{"compound": "the reaction Al(CH2CHCH2)(CH3)* → Al(CH2CHCH2)* + CH3* on Al-terminated NiAl(100)", "method": "optB88-vdW//rev-vdW-DF2", "remark": "this method puts whole depositions too far uphill", "reaction energy relative to isolated adsorbed species, without coadsorbate interactions [eV]": -0.38}